Computed values

When a near-interfacial Al atom occupying one Si site in a stack of SiO2 on the polar planes of 4H-SiC (z = 3.2 Å on the 4H-SiC side of interface 1 (Si-face (0001) 4H-SiC against SiO2), bonded to 4 C atoms) is calculated with hybrid DFT (HSE06) (remark: one site in one model), the net spin moment, q = -1 is 0.00 Bohr magnetons, the length of the shortest bond formed by the Al atom, with C, charge state -1 is 1.979 Å and the partial charge of the aluminum atom from intrinsic atomic orbitals, charge state -1 is 0.78 e.